Simulation summary

| formula | case | functional | remark | E_seg relative to a substitutional site in bulk NiAl (negative if bound) [eV] |
|---|---|---|---|---|
| substitutional Cl at the Al site of the Σ5 (210)[001] symmetric tilt grain boundary in CsCl-type NiAl | solute at the most compressed Al site of the GB, 1 atom per 0.73 nm² | DFT (r2SCAN) | not checked against measurements | -0.30 |